DFT results

Q: What does mBJ give for Sr4Al6O12Te sodalite?
A: The electron band mass is 0.47 m_0.

Task: estimate the MGGAC result for Ca6SO2Cl6 (P-31m).
Answer: electron band mass 0.84 m_0

Q: What does rVV10 give for C4O6 (P21/c)?
A: The electron band mass is 0.74 m_0.

Task: estimate the r²SCAN+D3(BJ) result for C9H11NO3 (P1) (remark: doubtful).
Answer: electron band mass 2.61 m_0

Q: What does PBEsol give for K2InSbI6 (R3)?
A: The electron band mass is 0.18 m_0.

Task: estimate the PBEsol+D3(BJ) result for Al4SiC4 (P63mc).
Answer: electron band mass 0.32 m_0

Q: What does LDA give for GaB3NPAs2 (Cm)?
A: The electron band mass is 0.48 m_0.

Task: estimate the r2SCAN result for Be3Zn3Se4Te2 (P3m1).
Answer: electron band mass 0.17 m_0